Computed values

ThFeCo₄ in P6̄m2, hexagonal
functional: DFT-r2SCAN
formation energy: 0.0 eV per atom

HfSe2S in P21/m
functional: DFT-r2SCAN
formation energy: -1.3 eV per atom

Ni₃ZnSi₂ in P1, triclinic
functional: DFT-r2SCAN
density: 7.30 g/cc
formation energy with respect to competing phases: 16 meV/atom
energy of cohesion: 4.56 eV per atom
D(E_F): 0.32 per eV per atom

Sc2Se5O13 in P-1
functional: DFT-HSE06
calculated band gap: 4.5 eV